Calculated properties

r²SCAN+rVV10 run on amorphous phase of InGaZnO4, reaction Ga-O + HF → Ga-F + H-O of one molecule with one Ga-O bond, at one 1.92 Å bond picked as typical, with the attacked Ga bonded to 5 O, and the leaving O to 1 Ga, 2 Zn and 1 In at angles of 102°, 105° and 109° to the bond, in the product (remark: a learned potential made the glass; other bonds change too; the molecule falls apart with no barrier; the attacked bond doesn't fully break) finished: Bader charge of the attacked Ga = 2.02 e, Bader charge of the leaving O = -1.31 e, Bader charge of the molecule's F = -0.80 e, Bader charge of the transferred H = 0.66 e
r2SCAN run on monoclinic HfO2 (space group #14), substitutional C on the O site (C_O), at the O site with 3 Hf neighbors (average distance 2.08 Å), spin moment 0 μB in the +4 charge state and 1 μB in the +3 charge state, with the +4 charge state in a metastable structure (remark: it has rearranged away from the named sites; the host also self-traps holes; such barriers missed their lab check, and real ones can be far lower) finished: classical capture barrier from the configuration-coordinate curves (hole capture at charge +3) = 0.02 eV, Marcus capture barrier (hole capture at charge +3) = 0.02 eV
TASK run on LuPt2Si2 (space group I4/mmm) (remark: not checked against measurements; the lattice has imaginary phonons at 295 K in one or more functionals) finished: product ρλ of resistivity and mean free path (constant mean free path, along a) = 12.7 ×10⁻¹⁶ Ω m², product ρλ of resistivity and mean free path (constant mean free path, along c) = 9.18 ×10⁻¹⁶ Ω m², product ρλ of resistivity and mean free path (constant mean free path, averaged over directions) = 11.3 ×10⁻¹⁶ Ω m²
HSE06 run on interstitial H in non-crystalline In-Zn oxide of metal ratio In:Zn = 1:5, 150-atom model no. 5, E_F = E_CBM, chemical potential from ½H2 (remark: a learned potential made the glass; the activation energy is too high, to judge by measurements) finished: lowest formation energy plus long-range migration barrier (charge +1) = 0.23 eV
rev-vdW-DF2 run on the reaction TaF5* + H* → TaF4* + HF* on Si-terminated TaSi2(10-12) (remark: this method puts whole depositions too far uphill) finished: reaction energy (each species adsorbed separately) = 0.95 eV
LAK on r²SCAN geometries run on Ge-doped 4H-SiC (P6₃mc, 0.781% of C sites substituted, 3.8×10²⁰ cm⁻³), neutral impurity under periodic boundary conditions, cubic-like (k) site surrounded by 4 Si, site-symmetry group 3m, cell held at the undoped r2SCAN lattice, without spin-orbit coupling (remark: not checked against measurements; another form is close in energy, and other methods may prefer it; the valence band edge is ill-defined) finished: theoretical mean energy of the impurity band in the gap (above the valence band edge) = 0.20 eV, theoretical bottom of the impurity band in the gap (above the valence band edge) = 0.06 eV, theoretical top of the impurity band in the gap (above the valence band edge) = 0.45 eV, filling of the impurity band in the gap = 100 %, share on Ge of the impurity band in the gap = 24 %, share on Ge's neighbors of the impurity band in the gap = 17 %
transition-state theory on ωB97M-V//r²SCAN+rVV10 run on amorphous MoO3 with 4.1 OH per nm² (a model of molybdenum's native oxide), acetylacetone (enol) adsorbed, 1.46 nm² cell (remark: not checked against measurements; a structure isn't fully relaxed; one patch of a glass that a learned potential made) finished: Arrhenius activation energy of molecular desorption (250 °C) = 0.87 eV, log10 of the rate constant of molecular desorption in s⁻¹ (150 °C) = 8.1, log10 of the rate constant of molecular desorption in s⁻¹ (250 °C) = 10.1, log10 of the rate constant of molecular desorption in s⁻¹ (350 °C) = 11.4, log10 of the rate constant of molecular desorption in s⁻¹ (450 °C) = 12.4
PBE0-D3(BJ)/SMD//B3LYP-D4 run on aqueous cleavage of the Si-O bond of Si(OH)3-OPO(OH)2 (a cluster model of phosphosilicate glass) by HF with H3O⁺, explicit solvation by 3 extra waters, 1 molar etchant in preassociated form, associative channel (remark: this method missed its lab check) finished: Gibbs energy of the product complex relative to the separated reactants (25 °C) = -31.6 kJ/mol
r²SCAN+rVV10//rev-vdW-DF2 run on reaction between adsorbed Al(N(CH3)2)3 and adsorbed TiF4 yielding Al(N(CH3)2)3F and TiF3 adsorbates on aluminum-terminated Al3Ti(110) (remark: the same calculation in rev-vdW-DF2 missed its lab check; only an estimate, as no saddle converged) finished: activation barrier from the separately adsorbed reactants = 1.48 eV
r²SCAN+rVV10 on rev-vdW-DF2 geometries run on bare monoclinic ZrO2(-111), ordered monolayer of the thiol C11H24S (R-SH → RS* + H*, R = undecyl, H* on a surface anion), 4.51 molecules per nm², 2 per cell (remark: this kind of calculation missed its lab check; such changes were mostly too negative; protons moved, so the layer isn't quite the equation's product) finished: change in work function on coating (the step in the vacuum level, with no band bending) = -0.61 eV
DD-r²SCAN run on HfZrO4 (space group #7), substitutional Zn on the Hf site (Zn_Hf), ordered phase of the alloy, minimum-energy defect configuration at each q (remark: not checked against measurements) finished: lowest principal value of the elastic dipole (positive if it expands the crystal) (charge -2, Fermi level at the valence band top) = 0.0 eV, middle principal value of the elastic dipole (positive if it expands the crystal) (charge -2, Fermi level at the valence band top) = 5.5 eV, highest principal value of the elastic dipole (positive if it expands the crystal) (charge -2, Fermi level at the valence band top) = 7.7 eV
PBEsol run on C (space group #227), substitutional Mo impurity (Mo_C), uncharged, 2 unpaired e⁻ (remark: from a small supercell, whose images affect the defect strongly) finished: distance from Mo to C (the 4 nearest C) = 1.85 Å, stretching force constant between Mo and C (the 4 nearest C) = 30.8 eV/Å²